PBEsol on HSE06 geometries run on beta-Si3N4, Hg at the Si position, charge -3, spin 1/2, about Cs symmetry, nucleus: N with 2 Si at 1.65 Å and 1 Hg at 2.21 Å, 2.21 Å from the atom with the most spin (remark: this charge is never the stable one) finished: isotropic ¹⁴N hfcc = 17.9 MHz, nitrogen-14 anisotropic hyperfine parameter (A∥ − a)/2 = 7.69 MHz, ¹⁴N quadrupole coupling constant e²qQ/h = -1.37 MHz, Voronoi spin population of the atom = 0.148 electrons
PBEsol on HSE06 geometries run on AlN, Fe at the Al position, charge -1, spin 2, about Cs symmetry, nucleus: N with 3 Al at 1.84 to 1.85 Å and 1 Fe at 2.04 Å, 2.04 Å from the atom with the most spin, mean of 2 alike (remark: not a gapped ground state in this method) finished: isotropic ¹⁴N hfcc = 1.76 MHz, nitrogen-14 anisotropic hyperfine parameter (A∥ − a)/2 = 0.59 MHz, ¹⁴N quadrupole coupling constant e²qQ/h = -0.21 MHz, Voronoi spin population of the atom = 0.101 electrons
DD-PBE0 on HSE06 geometries run on c-BN, H-H pair (H_i–H_i), charge +1, spin 1/2, about C3v symmetry, nucleus: N with 4 B at 1.51 to 1.57 Å, 3.07 Å from the atom with the most spin, mean of 3 alike (remark: this charge is never the stable one) finished: isotropic ¹⁴N hfcc = 6.72 MHz, nitrogen-14 anisotropic hyperfine parameter (A∥ − a)/2 = 0.84 MHz, Voronoi spin population of the atom = 0.013 electrons
r2SCAN on HSE06 geometries run on MgO, N-Li pair (N_O–Li_Mg), charge +1, spin 1/2, about C1 symmetry, nucleus: N with 1 O at 1.44 Å, 1 Li at 1.90 Å and 3 Mg at 2.01 to 2.32 Å, part of the defect and with the most spin (remark: this charge is never the stable one; in a test radical the isotropic part was over 25% off the all-electron value) finished: isotropic ¹⁴N hfcc = 47.8 MHz, nitrogen-14 anisotropic hyperfine parameter (A∥ − a)/2 = 37.6 MHz
HSE06 run on wurtzite GaN (P63mc), interstitial Rh, charge +1, spin 1, about C3v symmetry, nucleus: N with 4 Ga at 1.92 to 2.13 Å and 1 Rh at 2.22 Å, 2.22 Å from the atom with the most spin, mean of 3 alike finished: isotropic ¹⁴N hfcc = 12.7 MHz, nitrogen-14 anisotropic hyperfine parameter (A∥ − a)/2 = 1.75 MHz, ¹⁴N quadrupole coupling constant e²qQ/h = 1.03 MHz, η = 0.01, Voronoi spin population of the atom = 0.059 electrons, net s-electron spin within the atom's projector augmented-wave sphere = 0.008 electrons